Computed values

compound; space group; system; theory; remark; result
vacancy-ordered double perovskite rubidium hexachloroplatinate; -; +0.5% isotropic strain within the (001) plane; GW (G0W0 from HSE06); -; calculated band gap 4.8 eV
Ti2NbAl9; C2/m; +1% isotropic strain within the (001) plane; r2SCAN meta-GGA; -; "longest distance from Nb to its first shell of neighbours 2.900 Å; strain normal to the (001) plane -0.548 %"
Eu4Sb2O; I4/mmm; +1.6% isotropic strain within the (001) plane; r2SCAN meta-GGA; -; "spin polarisation near the Fermi level 98.52 %; largest spin moment on one atom 6.578 μB"
Nb2Ta4Mo3; P-3m1; -; r2SCAN meta-GGA; -; volume 17 Å³/atom
SrAuBi; P-6m2; -; WC; doubtful: it includes the strain energy of another functional's geometry; formation energy -0.7 eV/atom
Bi2PS2; C2/m; -; r2SCAN meta-GGA; -; mean distance from the P site to its first shell of neighbours 2.178 Å
ZrSn5N8; R-3m; -; DFT (PBEsol); -; hole mass (harmonic mean over directions) 0.801 m_e
FeCo4Pt; P6/mmm; +3% shear, axes [0001] and [11-20]; HSE06 hybrid DFT; -; magnetic moment 1.9 μB/atom
BaAl2HfO6; R32; -; B3PW91; -; calculated smallest direct gap 5.048 eV
BiGaSe2Te; R3m; at 8 GPa; r2SCAN+D4; -; density of states within about 0.2 eV of the Fermi level 0.185 states/eV per atom
BaCoZnAl; R3m; -; DFT-LDA; -; calculated band gap 0.0 eV
NaBiTa2O6; Fm-3m; -; MACE-MPA-0 (machine-learned potential); -; "longitudinal speed of sound in a polycrystal 5.735 km/s; transverse speed of sound in a polycrystal 2.865 km/s; elastic Debye temperature 406.0 K"
magnesium orthostannate; C2/m; -; DFT (PBEsol); -; formation energy -2.3 eV/atom
Fe4Pt; I4/m; parallel spin configuration; DFT-LDA; -; volume 12 Å³/atom
Ga3PAs2; P-3m1; -; GFN1-xTB (tight binding); -; "elastic constant C44 36.71 GPa; Poisson's ratio (Hill average) 0.332; longitudinal speed of sound in a polycrystal 4.410 km/s; transverse speed of sound in a polycrystal 2.213 km/s; elastic Debye temperature 276.1 K"
TaPt3Se8; C2/m; at 8 GPa; mBEEF; -; density of states within about 0.4 eV of the Fermi level 0.311 states/eV per atom